Task: estimate the r2SCAN ΔSCF on r2SCAN+rVV10 geometries result for a surface Ge atom (bonded to 3 Ge, and to Cl of the adsorbate; 1.7 Å below the adsorbate-free surface's top heavy atom) beside reacted ZrCl4 (split into Cl3HOZr (with OH from the slab, on O) and Cl (on Ge)) on Ge(100)-(2×1):H,OH with one of each on every dimer and all OH along the same edge of the row (coverage 0.78 per nm²) (remark: its lab check passed, but had no case like this; a 3p hole stands in for the 3d one; other products may be lower).
Answer: binding energy Eb of the germanium 3d5/2 level with respect to the vacuum level of the surface without adsorbates (calibrated to one measured line) 34.48 eV, ΔEB(Ge 3d5/2) relative to the substrate line 0.63 eV, initial-state component of the Ge 3d5/2 binding energy shift with respect to the substrate line 0.46 eV and screening component of the substrate-referenced germanium 3d5/2 binding-energy shift 0.17 eV

Task: estimate the PBEsol ΔSCF on r2SCAN+rVV10 geometries result for a surface Ge atom (bonded to Si and 2 Ge, and to Si of the adsorbate; 0.4 Å below the adsorbate-free surface's top heavy atom) beside intact adsorbed Si2Cl6 on clean p(2×2)-reconstructed Si₀.₅Ge₀.₅(100) surface with asymmetric dimers (coverage 0.82 per nm²) (remark: its lab check passed, but had no case like this; one random arrangement of the alloy; a 3p hole stands in for the 3d one; at best metastable, as a reacted form is lower).
Answer: binding energy Eb of the germanium 3d5/2 level with respect to the vacuum level of the surface without adsorbates (calibrated to one measured line) 33.99 eV and ΔEB(Ge 3d5/2) relative to the substrate line 0.07 eV